r2SCAN meta-GGA predicts that the TiZn2ON2 (21-30) surface (P6_3mc) has a γ_surf of 1.58 J/m^2.